DFT results

r2SCAN predicts that a (110)-oriented surface of barium vanadium sulfide (BaVS3) (No. 20) (5.7 Å thick) has a nearest-neighbor distance averaged over all atoms of 2.422 Å, a geometric slab thickness excluding atomic radii of 3.450 Å and a minimum nearest-neighbour distance of 2.159 Å.
HSE06 gives Br substituting for I in Na2TcI6 (No. 148) (1 out of 24) (remark: doubtful: the cells may be in different spin or electronic states, so their differences needn't come from the stated change) a mean density of states in a window of roughly ±0.4 eV centred on EF of 0.458 states/eV per atom.
HSE06 predicts that S substituting for Se in La6As3TeSe2 (No. 2) (1 out of 6) has a mean density of states in a window of roughly ±0.4 eV centred on EF of 0.328 states/eV per atom.
r2SCAN predicts that neutral interstitial Sb in Ge2SbSe3 (No. 2) (relative to the pure elements, supercell of 36 atoms) (remark: doubtful: it includes the strain energy of another functional's geometry) has a ΔEf of 1.39 eV.
r2SCAN gives strontium telluride (SrTe) (No. 194) a VRH shear modulus G of 21.05 GPa, a Hill Young's modulus EH of 52.50 GPa, an elastic stiffness c11 of 56.67 GPa, an elastic stiffness c12 of 24.26 GPa, an elastic stiffness c13 of 18.79 GPa and an elastic stiffness c33 of 75.32 GPa.
r2SCAN gives Zn substituting for Cu in Ca2AuCu (No. 123) (1 out of 8) a unit-cell edge length a of 5.043 Å, a lattice constant c of 3.598 Å, a doped-site bond distance d_avg, averaged over the 8 nearest neighbours of 3.130 Å and a volume change per atom of 0.400 %.
r2SCAN gives calcium-intercalated graphite (CaC6) a volume of 10.3 Å3/atom.
PET-MAD-S 1.6 (machine-learned potential) gives Ti substituting for Zr (next to 2 C and 4 N) in Hf3Zr3CN3 (P1) (1 in 9) a substitution energy E_sub of 0.48 eV.
r2SCAN predicts that Ta5MoPt10 (No. 71) has a mean density of states in a window of roughly ±0.4 eV centred on EF of 0.569 states/eV per atom and a ΔH_mix relative to Mo3Pt5 (Cmmm) and Ta3Pt5 (Cmmm) of -60.33 meV atom⁻¹.
PBEsol gives MgLa2Al (No. 123) a volume of 28.1 Å3/atom.
LDA predicts that the Sc3Zn4Al2 (110) surface (No. 12) (7.7 Å thick) has a mean density of states in a window of roughly ±0.2 eV centred on EF of 0.891 states/eV per atom.
HSE12s predicts that Sc6Si2C (No. 225) has a computed VBM–CBM gap of 0.00 eV.
PET-MAD-S 1.6 (machine-learned potential) predicts that a neutral S-site vacancy in HfZrCS (No. 160) (relative to the pure elements, supercell of 28 atoms) has a ΔEf of 4.54 eV.
PBEsol predicts that VCrPd6 (P4/mmm) has a unit-cell edge length a of 3.841 Å and a lattice constant c of 7.671 Å.
mBJ gives Ba3NiO4 (No. 167) a largest local spin magnetic moment μ_spin of 1.490 μ_B.
r2SCAN gives Ti3TaCoAl5 (P4mm) a mean density of states in a window of roughly ±0.2 eV centred on EF of 0.661 states/eV per atom.